Simulation summary

We ran RPBE//r2SCAN+rVV10 on the reaction Hf(CF3COO)4* + 4 H* (on O) → Hf vacancy holding 4 H + Hf(CF3COO)4(g) at a top Hf atom (originally bonded to 6 O) on unmodified (-111) face of monoclinic-phase HfO2 (1.31 nm² surface cell) (remark: not checked against measurements; a state may be metastable) and found that its E_des of the etch product is 1.26 eV.
We ran rev-vdW-DF2//r2SCAN+rVV10 on the reaction Co(TMEDA)* + 2 Cl* → CoCl2(TMEDA)(g) (TMEDA = tetramethylethylenediamine) at the added Co atom (originally bonded to 4 Cl) on CoCl2(10-14) with one added CoCl2 unit (1.49 nm² surface cell) (remark: not checked against measurements) and found that its E_des of the etch product is 1.53 eV.
When the reaction Mg(OH)* + Cl* → Mg vacancy + MgCl(OH)(g) at a top Mg atom (originally bonded to 5 Cl) on MgCl2 (10-14) surface (1.56 nm² surface cell) is calculated with ωB97M-V//r2SCAN+rVV10 (remark: not checked against measurements), the E_des of the etch product is 4.20 eV.
We ran ωB97M-V//r2SCAN+rVV10 on the reaction Hf(py)* + 4 F* → HfF4(py)(g) (py = pyridine) at the added Hf atom (originally bonded to 6 F) on HfF4(100) with one added HfF4 unit (1.52 nm² surface cell) (remark: not checked against measurements) and found that its E_des of the etch product is 2.74 eV.
We ran HSE06-D3(BJ)//r2SCAN+rVV10 on the reaction Zn(CO)2* + 2 F* → Zn vacancy + ZnF2(CO)2(g) at a top Zn atom (originally bonded to 5 F) on ZnF2(110) (1.65 nm² cell) (remark: not checked against measurements; a state may be metastable) and found that its E_des of the etch product is 2.78 eV.
When the reaction Hf(HCOO)4* → Hf vacancy + Hf(HCOO)4(g) at a top Hf atom (originally bonded to 6 F) on HfF4 (100) surface (1.52 nm² surface cell) is calculated with RPBE//r2SCAN+rVV10 (remark: not checked against measurements; a state may be metastable), the E_des of the etch product is 0.11 eV.
We ran r2SCAN+rVV10 on the reaction Zr(hfac)* + 3 F* → Zr vacancy + ZrF3(hfac)(g) at a top Zr atom (originally bonded to already come out onto the surface, 6.4 Å from its site, and has 6 F) on fluorinated monoclinic ZrO2(-111), with 18.0 F per nm² (in a rebuilt form of the surface, 1.33 nm² cell) (remark: not checked against measurements; the surface has many rebuilt forms, and lower ones may exist; the surface is metastable, as it has a lower form) and found that its E_des of the etch product is 3.03 eV.
We ran rev-vdW-DF2//r2SCAN+rVV10 on the reaction Ga(SCH3)2* + F* → Ga vacancy + GaF(SCH3)2(g) at a top Ga atom (originally bonded to 3 F and 2 O) on fluorinated β-Ga2O3 (010) surface with an F coverage of 11.6 nm⁻² (1.37 nm² surface cell) (remark: not checked against measurements; a state may be metastable; the surface is metastable, as it has a lower form) and found that its E_des of the etch product is 4.68 eV.
When the reaction Ni(dmae)* + Cl* → Ni vacancy + NiCl(dmae)(g) (dmae = 2-dimethylaminoethoxide) at a top Ni atom (originally bonded to 5 Cl) on NiCl2 (10-14) surface (1.44 nm² surface cell) is calculated with RPBE//r2SCAN+rVV10 (remark: not checked against measurements), the E_des of the etch product is 1.10 eV.
We ran r2SCAN+rVV10 on the reaction Al(CF3COO)3* + 3 H* (on O) → Al vacancy holding 3 H + Al(CF3COO)3(g) at a top Al atom (originally bonded to 3 O) on bare α-Al2O3(0001) (1.37 nm² cell) (remark: not checked against measurements; a state may be metastable) and found that its E_des of the etch product is 6.12 eV.
When the reaction Ca(hfac)2* → Ca vacancy + Ca(hfac)2(g) at a top Ca atom (originally bonded to 7 F) on CaF2 (111) surface (1.52 nm² surface cell) is calculated with HSE06-D3(BJ)//r2SCAN+rVV10 (remark: not checked against measurements), the E_des of the etch product is 4.66 eV.
When the reaction Al(C2H5)* + 2 F* → Al vacancy + AlF2(C2H5)(g) at a top Al atom (originally bonded to 4 F and 2 O) on amorphous-state AlOF (rebuilt surface geometry, in-plane cell area 1.39 nm²) is calculated with ωB97M-V//r2SCAN+rVV10 (remark: not checked against measurements; one site of one small amorphous model), the E_des of the etch product is 5.10 eV.